Calculated properties

DFT (r2SCAN) run on MgZn5S3Se3 (space group Cm), Al_Zn (site 4 of 5), 1 in every 15 substituted (remark: doubtful) finished: substitution energy = 1.35 eV
r2SCAN+rVV10 run on MoFeRh14 intermetallic (space group P4/mmm), Ni_Rh (site 2 of 5), 1 in every 28 substituted finished: substitution energy = -0.05 eV
DFT (LDA) run on SnGe11 (tin germanide) (space group P31m), Sb_Ge (site 3 of 5), 1 in every 66 substituted (remark: doubtful: it includes the strain energy of another functional's geometry) finished: substitution energy = 0.46 eV
PET-OMat-S (machine-learned potential) run on TiW intermetallic (space group R3), Nb_Ti (12-fold site), 1 in every 16 substituted finished: substitution energy = 0.19 eV
hybrid DFT (HSE06) run on Ta3WCu4Al4 (space group Cm), Hf substituting for Ta (next to 7 Al, 5 Cu, 1 Ta and 3 W), 1 in 9 finished: substitution energy = -0.09 eV
DFT-PBEsol run on Rb2MnBr4 (rubidium manganese bromide) (space group I4/mmm), Ba_Rb, 1 in every 8 substituted finished: substitution energy = -0.45 eV
DFT (LDA) run on 1T-HfS2 (space group P-3m1), Li substituting for Hf, 1 in 9 (remark: doubtful: it includes the strain energy of another functional's geometry) finished: substitution energy = 5.40 eV
TPSS run on MgCd3Po4 (space group I-42m), Ag substituting for Mg, 1 in 4 (remark: doubtful: it includes the strain energy of another functional's geometry) finished: substitution energy = 1.98 eV
rev-vdW-DF2 run on In5GaTe4Se2 (space group P3m1), Si substituting for In (site 4 of 5), 1 in 15 (remark: doubtful: it includes the strain energy of another functional's geometry) finished: substitution energy = 1.07 eV
hybrid DFT (HSE06) run on AuGaSe2 (gold gallium selenide) (space group P4_2/m), As_Se, 1 in every 16 substituted finished: substitution energy = 1.87 eV
vdW-DF2 run on MgCd6Te7 (magnesium cadmium telluride) (space group Cm), Ga_Cd (site 3 of 3), 1 in every 12 substituted (remark: doubtful: it includes the strain energy of another functional's geometry) finished: substitution energy = 0.67 eV
PET-OMat-S+D3(BJ) (machine-learned potential) run on CsRbOsO4 (cesium rubidium osmium oxide) (space group I-4), Ba_Rb, 1 in every 4 substituted finished: substitution energy = -1.70 eV
PET-OMat-S (machine-learned potential) run on Cs2CdSnCl6 (space group Fm-3m), Br substituting for Cl, 1 in 18 finished: substitution energy = 0.47 eV
BEEF-vdW run on Nb4AlSiC2 (space group P-6m2), In_Si, 1 in every 4 substituted (remark: doubtful: it includes the strain energy of another functional's geometry) finished: substitution energy = 1.36 eV
SOGGA run on Sc4RhPd2Ga intermetallic (space group R-3m), Cu_Pd, 1 in every 8 substituted (remark: doubtful: it includes the strain energy of another functional's geometry) finished: substitution energy = 1.10 eV
hybrid DFT (HSE06) run on Sr2Au3Al6 intermetallic (space group P31m), Ca_Sr, 1 in every 6 substituted finished: substitution energy = -0.09 eV